Calculated properties

[transition-state theory on rev-vdW-DF2//r2SCAN+rVV10] single-silanol-terminated (101) surface of α-cristobalite SiO2 with a hydroxyl density of 4.9 nm⁻², etch step (*O)SiF3 + CH2F2(g) → *OCH2F + SiF4(g) (CH2F2 breaking the last Si-O back bond; once the site has reacted with 2 HF), A_cell = 1.63 nm² (remark: r2SCAN+rVV10 missed its lab check on barriers): log10 of the elementary-step rate per free surface site in s⁻¹ from the gas at p = 1 Torr and T = 25 °C = -34.8, log10 of the elementary-step rate per free surface site in s⁻¹ from the gas at p = 1 Torr and T = 250 °C = -19.9, log10 of the elementary-step rate per free surface site in s⁻¹ from the gas at p = 1 Torr and T = 600 °C = -11.8, base-10 logarithm of the first-order rate constant in s⁻¹ for reaction of the adsorbed reactant at 25 °C = -29.5, base-10 logarithm of the first-order rate constant in s⁻¹ for reaction of the adsorbed reactant at 250 °C = -12.5, base-10 logarithm of the first-order rate constant in s⁻¹ for reaction of the adsorbed reactant at 600 °C = -3.4
[transition-state theory on r2SCAN+rVV10] H-covered Si0.5Ge0.5(100) surface (2×1, 1 H on each dimer atom), etch step (*Si)2Ge(OH)2 + H2O(g) → (*Si)Ge(OH)3 + *SiH (H2O breaking the Ge-Si back bond; once the site has reacted with 1 H2O), Ge site, starting coordination 2 O (1.79, 1.80 Å) + 2 Si (2.40, 2.41 Å), rupture of the 2.41 Å bond, lateral cell area 1.22 nm² (remark: this method missed its lab check on barriers; one random arrangement of the alloy): log10 of the elementary-step rate per free surface site in s⁻¹ from the gas at p = 1 Torr and T = 25 °C = -19.0, log10 of the elementary-step rate per free surface site in s⁻¹ from the gas at p = 1 Torr and T = 250 °C = -10.2, log10 of the elementary-step rate per free surface site in s⁻¹ from the gas at p = 1 Torr and T = 600 °C = -5.3, base-10 logarithm of the first-order rate constant in s⁻¹ for reaction of the adsorbed reactant at 25 °C = -16.1, base-10 logarithm of the first-order rate constant in s⁻¹ for reaction of the adsorbed reactant at 250 °C = -4.0, base-10 logarithm of the first-order rate constant in s⁻¹ for reaction of the adsorbed reactant at 600 °C = 2.4
[transition-state theory on HSE06-D3(BJ)//r2SCAN+rVV10 with a CCSD(T) cluster correction] Si(110), with one H on each top Si atom, etch step (*Si)(*SiH)2SiH + NH3(g) → (*Si)(*SiH)SiH(NH2) + *SiH2 (NH3 breaking the Si-Si chain bond), 1.25 nm² cell (remark: r2SCAN+rVV10 missed its lab check on barriers): log10 of the elementary-step rate per free surface site in s⁻¹ from the gas at p = 1 Torr and T = 25 °C = -27.7, log10 of the elementary-step rate per free surface site in s⁻¹ from the gas at p = 1 Torr and T = 250 °C = -14.8, log10 of the elementary-step rate per free surface site in s⁻¹ from the gas at p = 1 Torr and T = 600 °C = -7.7, base-10 logarithm of the first-order rate constant in s⁻¹ for reaction of the adsorbed reactant at 25 °C = -21.4